## EuLa2Ga3 (space group P4/mmm)
DFT-PBEsol results
C13: 44.80 GPa
C33: 69.20 GPa
C44: 39.61 GPa
maximum spin magnetic moment on a single atom: 6.760 μ_B
Poisson's ratio from the Hill-averaged bulk and shear moduli: 0.284
polycrystalline P-wave velocity: 3.532 km s⁻¹

## LiBiTi₂O₆ (space group P4mm)
PBE0 results
remark: doubtful: the cell is unstable against strain in DFT
C11: 232.7 GPa
C12: 21.34 GPa
C13: 46.52 GPa
C33: 56.24 GPa
C44: -14.78 GPa

## InNiF₆ (space group R-3), uniaxially strained by +3% along [0001]
DFT-r2SCAN results
length of lattice vector a: 4.999 Å
unit cell dimension c: 14.15 Å
crystal density: 4.678 g/cm3
mean nearest-neighbour (NN) spacing: 1.923 Å
smallest first-neighbour distance of indium: 2.086 Å
maximum distance from In to its first-shell neighbors: 2.086 Å

## Cu2ZnCl4 (space group P-42m)
GFN1-xTB (tight binding) results
volume per atom: 23.0 A^3/atom

## TlTeO₃F (space group P2₁/m)
TASK results
average electron effective mass: 0.61 m_e

## Mn₂CoRu₃Sn₂ (space group Fmmm)
DFT-PBEsol results
mixing energy relative to MnCo₂Sn and MnRu₂Sn in the P4/mmm structure: 34.16 meV/atom
Poisson's ratio from the Hill-averaged bulk and shear moduli: 0.298
polycrystalline P-wave velocity: 5.743 km s⁻¹
transverse elastic wave velocity in the polycrystal: 3.080 km s⁻¹
Debye temperature from elastic wave velocities: 422.1 K

## Rh₃Cu (space group P4/mmm)
DFT-PBEsol results
softest optical mode frequency at q = 0 (negative if unstable): 135.3 cm^-1
phonon resistivity ρph perpendicular to c at T = 300 K: 5.555 micro-ohm cm
ρph(300 K) along c: 6.987 micro-ohm cm
λ: 0.208
electronic mean free path at T = 300 K: 11.15 nm

## ScIn₃Se₆ (space group R3m)
DFT (LDA) results
remark: doubtful: it includes the strain energy of another functional's geometry
formation energy per atom: -0.76 eV per atom

## AlBN₂ (space group P3m1), +1% (0001) biaxial strain
DFT-r2SCAN results
softest optical mode frequency at q = 0 (negative if unstable): 317.5 cm^-1

## Cd₂Ge₂PAs₃ (space group C2)
PET-OMAD-S (machine-learned potential) results
remark: without LO-TO splitting
highest phonon wavenumber at q = 0 (without LO–TO splitting): 349 cm^-1

## Ga₃AlP₂As₂ (space group Pmm2), under 1 GPa pressure
AK13 results
average high-frequency dielectric constant: 8.462
zero-frequency electronic refractive index (directional average): 2.909

## TaWMo₂S₈ (space group P3m1), cell parameters taken from TaWV₂S₈
r2SCAN+D3(BJ) results
mean nearest-neighbour (NN) spacing: 2.417 Å
⟨d⟩ from the Mo site to its 6 NNs: 2.409 Å

## Ti₃Se₅Te (space group P3m1)
HSE06+D3(BJ) results
theoretical bandgap: 0.00 eV

## InAl₃P₄ (space group P3m1)
DFT-r2SCAN results
low-frequency dielectric constant: 10.1

## ScPtAg (space group I4mm)
DFT-PBEsol results
volume per atom: 17.2 A^3/atom

## LiPbIrH₆ (space group F-43m)
DFT-r2SCAN results
formation energy per atom: -0.19 eV per atom

## SnZnSeTe (space group Pm)
DFT-HSE06 results
transverse elastic wave velocity in the polycrystal: 1.565 km s⁻¹
Debye temperature from elastic wave velocities: 164.0 K

## Li₃YSc₂S₃Te₃ (space group P31m), +1.6% (10-10) biaxial strain
PET-OMAD-S (machine-learned potential) results
softest optical mode frequency at q = 0 (negative if unstable): 57.48 cm^-1

## K₂HgSe (space group Fm-3m)
mBEEF results
hole effective mass (harmonic mean over directions): 0.707 m_e

## VSn₃Se₈ (space group P2/m)
rVV10 results
softest optical mode frequency at q = 0 (negative if unstable): -104.5 cm^-1

## AlNiP (space group P4/nmm)
PBEsol+DMFT results
largest persistent d-electron local moment in the paramagnet: 0.021 μ_B
highest instantaneous on-site magnetic moment of the d electrons: 0.929 μ_B
quasiparticle mass enhancement: 1.087

## SiSn (space group P-6m2), +0.8% biaxial strain in the (0001) plane
DFT (LDA) results
volume per atom: 26.5 A^3/atom

## MgZn₂Te₃ (space group Cmc2₁)
DFT-PBEsol results
formation energy per atom: -0.53 eV per atom

## PbBrI (space group R-3m), +1% biaxial strain in the (0001) plane
DFT (LDA) results
strain energy: 0.668 meV/atom
mean in-plane stress σ∥ (positive = tensile): 0.297 GPa